* amorphous Al56Si29Zr15 oxynitride with 33% N: r2SCAN with HSE06's shift (remark: a learned potential made the glass) calculated Tauc gap energy ET 3.96 eV, refractive index at 633 nm 1.887
* a-Te0.72Ge0.15Se0.13: r2SCAN with HSE06's shift (remark: a learned potential made the glass; this method failed a lab check: Tauc gap, between like materials) calculated Tauc gap energy ET 0.674 eV
* amorphous hafnium aluminum silicon oxynitride (Al/(Hf+Al+Si) = 0.39, Si/(Hf+Al+Si) = 0.11, N/(N+O) = 0.13): r2SCAN with HSE06's shift (remark: a learned potential made the glass) calculated Tauc gap energy ET 4.65 eV, refractive index at 633 nm 1.983
* a-Al0.4Hf0.34La0.26O1.67: r2SCAN with HSE06's shift (remark: a learned potential made the glass) calculated Tauc gap energy ET 5.74 eV, refractive index at 633 nm 1.938
* amorphous Ge44In18Te38: r2SCAN with HSE06's shift (remark: a learned potential made the glass; this method failed a lab check: Tauc gap, between like materials) calculated Tauc gap energy ET 0.282 eV
* a-Se0.78As0.17Ge0.05: r2SCAN with HSE06's shift (remark: a learned potential made the glass; this method failed a lab check: Tauc gap, between like materials) calculated Tauc gap energy ET 1.61 eV
* a-Hf0.73Si0.27Ox: r2SCAN with HSE06's shift (remark: a learned potential made the glass) calculated Tauc gap energy ET 5.71 eV, refractive index at 633 nm 1.940
* a-In0.55Zn0.26W0.19O1.66: r2SCAN with HSE06's shift (remark: a learned potential made the glass) calculated Tauc gap energy ET 3.15 eV, refractive index at 633 nm 2.077
* a-Hf0.78Si0.09Ge0.05Te0.08Ox: r2SCAN with HSE06's shift (remark: a learned potential made the glass) calculated Tauc gap energy ET 4.54 eV, refractive index at 633 nm 2.034
* amorphous Zr47Ti31Hf11Mg11 oxide: r2SCAN with HSE06's shift (remark: a learned potential made the glass) calculated Tauc gap energy ET 4.30 eV, refractive index at 633 nm 2.224
* amorphous Hf71Ta29 oxide: r2SCAN with HSE06's shift (remark: a learned potential made the glass) calculated Tauc gap energy ET 4.93 eV, refractive index at 633 nm 2.113
* a-Al0.4La0.34Hf0.26O1.63: r2SCAN with HSE06's shift (remark: a learned potential made the glass) calculated Tauc gap energy ET 5.73 eV, refractive index at 633 nm 1.929
* amorphous silicon aluminum oxynitride (Al/(Si+Al) = 0.49, N/(N+O) = 0.06): r2SCAN with HSE06's shift (remark: a learned potential made the glass) calculated Tauc gap energy ET 6.00 eV, refractive index at 633 nm 1.577
* amorphous aluminum hafnium silicon oxynitride (Hf/(Al+Hf+Si) = 0.36, Si/(Al+Hf+Si) = 0.27, N/(N+O) = 0.1): r2SCAN with HSE06's shift (remark: a learned potential made the glass) calculated Tauc gap energy ET 5.00 eV, refractive index at 633 nm 1.864
* amorphous silicon zirconium oxynitride (Zr/(Si+Zr) = 0.14, N/(N+O) = 0.27): r2SCAN with HSE06's shift (remark: a learned potential made the glass) calculated Tauc gap energy ET 4.60 eV, refractive index at 633 nm 1.750
* amorphous Pb44La29Te27 oxide: r2SCAN with HSE06's shift (remark: a learned potential made the glass) calculated Tauc gap energy ET 2.83 eV, refractive index at 633 nm 2.084
* a-Ta0.69Si0.21Pb0.1O2.24: r2SCAN with HSE06's shift (remark: a learned potential made the glass) calculated Tauc gap energy ET 4.66 eV, refractive index at 633 nm 1.984
* amorphous Si82Ba18 oxide: r2SCAN with HSE06's shift (remark: a learned potential made the glass) calculated Tauc gap energy ET 6.37 eV, refractive index at 633 nm 1.539
* amorphous Si79B21 oxynitride with 33% N: r2SCAN with HSE06's shift (remark: a learned potential made the glass) calculated Tauc gap energy ET 5.32 eV, refractive index at 633 nm 1.640
* amorphous Si35Ti7Te58 oxide: r2SCAN with HSE06's shift (remark: a learned potential made the glass) calculated Tauc gap energy ET 3.68 eV, refractive index at 633 nm 1.945
* amorphous silicon lanthanum zirconium aluminum oxynitride (La/(Si+La+Zr+Al) = 0.18, Zr/(Si+La+Zr+Al) = 0.15, Al/(Si+La+Zr+Al) = 0.13, N/(N+O) = 0.32): r2SCAN with HSE06's shift (remark: a learned potential made the glass) calculated Tauc gap energy ET 4.36 eV, refractive index at 633 nm 1.922
* a-Hf0.68Ti0.32Ox: r2SCAN with HSE06's shift (remark: a learned potential made the glass) calculated Tauc gap energy ET 4.28 eV, refractive index at 633 nm 2.180
* amorphous Al71B22Zr7 oxide: r2SCAN with HSE06's shift (remark: a learned potential made the glass) calculated Tauc gap energy ET 5.63 eV, refractive index at 633 nm 1.678
* amorphous Nb37La32Zr31 oxide: r2SCAN with HSE06's shift (remark: a learned potential made the glass) calculated Tauc gap energy ET 4.49 eV, refractive index at 633 nm 2.124